Calculated properties

hydroxylated monoclinic HfO₂ (001) facet with 7.6 μ-OH groups per nm², surface Hf atom (bonded to 6 O, and to N of the adsorbate; 1.0 Å below the adsorbate-free surface's top heavy atom; one of 2 alike) beside the adsorbed product of the step O-H* + ZrCp(NMe2)3 → O-Zr(C5H5)(NMe2)2* + HNMe2, coverage 0.95 × 10¹⁴ cm⁻² by r2SCAN ΔSCF on r2SCAN+rVV10 geometries (remark: its lab check passed, but had no case like this; its calibration, in a metal, may not carry over; the product may have lower forms; less sure for a transition metal in a compound) → core-level Hf 4f7/2 binding energy (from the vacuum level of the adsorbate-free surface, calibrated to one measured line) 21.47 eV